DFT results

ordered Mg0.25Hg0.5Cd0.25Te (space group I-42m); r²SCAN; average surface energy of the equilibrium crystal shape: 0.20 J/m^2; surface area fraction of the dominant form on the equilibrium crystal shape: 39 %; Wulff shape flatness: 1.7; equilibrium crystal shape (ECS) elongation: 1; sphericity of the Wulff shape: 0.85; E_form (5 nm NP): -0.436 eV/atom
Ag7Al3 (space group Pmmn), (301) surface; r²SCAN; surface energy σ: 1.00 J/m^2
Be8 Ge4 P16 Si3 W1 (space group I-4); r²SCAN (remark: the magnetic order is undecided); total magnetic moment per atom: 0.06 μ_B/atom
Tb7CoI12 (terbium cobalt iodide) (space group R-3); r²SCAN; average volume per atom: 38.0 Å^3/atom
TaMo intermetallic (space group Cmmm); r²SCAN; equilibrium crystal shape (ECS) elongation: 1.02; Wulff shape flatness: 1.034; average surface energy of the equilibrium crystal shape: 2.94 J/m^2; E_form (5 nm NP): 0.281 eV/atom; sphericity of the Wulff shape: 0.95
FeCoGa4 intermetallic (space group I4/mmm); r²SCAN; theoretical bandgap: 0.00 eV
Ge1 Sc5 Te4(0 0 1) (space group I4/m); RPBE; ΔE_H (RPBE): 0.26 eV
Ta2Pt3S8 (tantalum platinum sulfide) (space group Pbam), neutral S vacancy defect (VS); r²SCAN; ΔM_tot per vacancy: 0.00 μ_B
PdRu11O48 (palladium ruthenium oxide) (space group C2); HSE06; theoretical bandgap: 2.06 eV
ZrTeS (space group P-3m1), neutral S vacancy; r2SCAN+rVV10; ΔM_tot per vacancy: 2.1 μ_B
Ta2V2C3 (space group R-3m); r²SCAN; total magnetic moment per atom: 0.00 μ_B/atom
monoclinic HfO2 (space group P2_1/c); a search for hops corrected in HSE06 (with a learned potential, which alone relaxed some or all structures) (remark: here with no correction for the supercell's size); O vacancy migration barrier for 3D diffusion (HSE06): 1.19 eV
Ga2Si2O7 (space group C2/c); r²SCAN; average volume per atom: 11.0 Å^3/atom
Ge2SiS6 (space group Ibam), (011) surface; r²SCAN; surface energy σ: 0.31 J/m^2
chalcopyrite LiInTe2(1 1 0); r2SCAN+rVV10; surface energy σ: 0.43 J/m^2
Zr16C (zirconium carbide) (space group P-3m1), without spin polarization; r²SCAN; ρ: 6.37 g/cm3; cohesive energy of the solid: 5.89 eV/atom; density of states at the Fermi level: 0.627 per eV per atom